{"compound": "wurtzite GaN", "space_group": "P63mc", "system": "Ge on Ga's site next to Li on Ga's site, charge +1, spin 1, about C1 symmetry, nucleus: Ga with 4 N at 1.92 to 1.95 Å, 3.88 Å from the atom with the most spin", "method": "r²SCAN on HSE06 geometries", "remark": "the isotropic part lacks core polarization; in a test radical the isotropic part was over 25% off the all-electron value", "gallium-69 contact hyperfine constant [MHz]": -51.8, "axial hyperfine coupling constant b of ⁶⁹Ga (with A∥ = a + 2b) [MHz]": 0.99}
{"compound": "the aqueous cleavage of the Mo-N bond of MoO2(OH)-NHMoO2OH (a cluster model of the oxidised surface of a nitride of Mo) by acid hydrolysis with H3O⁺", "system": "3 further explicit waters, etchant at 1 mol/L, hydrolysis", "method": "PBE0-D3(BJ)/SMD//B3LYP-D4", "remark": "this method missed its lab check; the metal has fewer neighbors than in many solids, so may react far more easily than its film; the metal may hold too few waters; ωB97M-V's barriers on metals are below measured ones; forms with a further bridge, which can be much lower, were left out", "Gibbs free energy barrier at 25 °C (largest rise from the reactants or any preceding minimum) [kJ mol⁻¹]": 38.4, "log10 of the Eyring rate constant per bond (s⁻¹) at 25 °C and 1 M etchant": 6.1}
{"compound": "C", "space_group": "Fd-3m", "system": "S on C's site next to Si on C's site, charge -1, spin 1/2, about Cs symmetry", "method": "DFT-HSE06", "total net spin on carbon atoms [electrons]": 0.74, "total net spin on sulfur atoms [electrons]": 0.25, "total net spin on silicon atoms [electrons]": 0.01}
{"compound": "clean rutile GeO2(110) surface", "system": "etch step CF3I(g) → CF3 (on 1 O) + I (on 1 Ge) (CF3I breaking its C-I bond), computational cell spanning 1.07 nm² in the surface plane", "method": "transition-state theory on r²SCAN+rVV10", "remark": "not checked against measurements; sensitive to the slab's thickness", "log10 of the reaction rate per free site in s⁻¹ from the gas phase at 1 Torr and 250 °C": -8.3, "log10 of the reaction rate per free site in s⁻¹ from the gas phase at 1 Torr and 600 °C": -4.3, "log₁₀ of the surface reaction rate constant k (s⁻¹) from the adsorbed state at 25 °C": -16.1, "log₁₀ of the surface reaction rate constant k (s⁻¹) from the adsorbed state at 250 °C": -3.8, "log₁₀ of the surface reaction rate constant k (s⁻¹) from the adsorbed state at 600 °C": 2.8}